Within LDA, WTa3C4 in Pmmm is found to have a density of states within about 0.2 eV of the Fermi level of 0.344 states/eV per atom. NiCoSi4 in P4/mmm (-2.25% uniaxial strain along [100]) was studied in MACE-MPA-0 (machine-learned potential), where its energy relative to the unstrained cell equals 3.880 meV/atom and its uniaxial stress, positive in tension equals -4.106 GPa. Ag5FI4 in I4/mmm was studied in GFN1-xTB (tight binding), where its volume equals 28.1 Å³/atom. ordered MnSe0.5Te0.5 in P-6m2 (+2.4% biaxial strain in the (0001) plane, other dimensions held) was studied in PET-OMat-S (machine-learned potential), where its energy relative to the unstrained cell equals 5.426 meV/atom and its mean in-plane stress, positive in tension equals 1.623 GPa. ZnMg2O3 in P-3m1 (-1.6% biaxial strain in the (0001) plane) was studied in GW (G0W0 from PBE), where its calculated band gap equals 5.21 eV. Within revPBE+D3(BJ), Sn2AuCu2Ag in I4mm is found to have a calculated band gap of 0.00 eV. Au3Sb in Pmm2 was studied in AM05, where its density of states within about 0.2 eV of the Fermi level equals 0.303 states/eV per atom and its mean Fermi velocity equals 8.492 10⁵ m/s. ReMoS4 in P-6m2 was studied in vdW-DF, where its magnetic moment equals 0.08 μB/atom. TeSe5 in C2 (at 4.5 GPa) was studied in GGA-PBE (remark: without LO-TO splitting), where its highest zone-center phonon equals 205 cm-1. Within GGA-PBE, Mg4SnN4 in P-43m is found to have a volume of 13.4 Å³/atom. Within PBE+D3(BJ)-ATM, SrKCO3F in P-6m2 is found to have an electron effective mass of 0.61 m_e. Ca4PBiO in I4mm (-0.5% biaxial strain in the (100) plane) was studied in GGA-PBE, where its lowest optical phonon at the zone centre (negative if imaginary) equals 77.51 cm⁻¹. Al2LuLaO6 in P-3m1 (+1.5% biaxial strain in the (11-20) plane) was studied in GGA-PBE, where its calculated smallest direct gap equals 3.516 eV. Within GGA-PBEsol, TaMoN2 in P-3m1 is found to have a density of states within about 0.2 eV of the Fermi level of 0.393 states/eV per atom and a mean Fermi velocity of 6.190 10⁵ m/s. ordered Cs0.5Rb0.5Fe2As2 in Cmmm (-3.6% biaxial strain in the (100) plane) was studied in PET-OMat-S (machine-learned potential), where its energy relative to the unstrained cell equals 15.16 meV/atom and its mean in-plane stress, positive in tension equals -3.380 GPa. AlBi2ScO6 in R3 was studied in RPBE (remark: doubtful: it includes the strain energy of another functional's geometry), where its formation energy equals -2.04 eV/atom. Within LDA, Ga2Cd3O5Cl2 in I4/mmm is found to have a calculated band gap of 0.00 eV. Within GGA-PBE, Sr3ZnFe2O6 in P4/mmm is found to have a formation energy of -1.93 eV/atom. Within GGA-PBE, Hg2AsF in R3m (at 1 GPa) is found to have a change in volume of -3.906 %. Within GGA-PBEsol, Al2NiRu in Fm-3m is found to have an elastic Debye temperature of 517.3 K. NiKP3O9 in R3 was studied in GGA-PBE, where its magnetic moment equals 0.14 μB/atom. When unstrained Ba2YNbO6 (Fm-3m) is measured, the static permittivity is 29 (ceramic, 300 K, at 4.9 GHz). Within r²SCAN, double perovskite barium yttrium niobate (+1.5% biaxial strain in the (110) plane) is found to have a static dielectric constant of 68.0. PTaC2 in P63mc was studied in PBE+D3(BJ), where its density of states within about 0.2 eV of the Fermi level equals 0.697 states/eV per atom. ordered Ge0.25Si0.75 in Cm (-1.5% uniaxial strain along [100]) was studied in MACE-MPA-0 (machine-learned potential), where its volume equals 20.9 Å³/atom.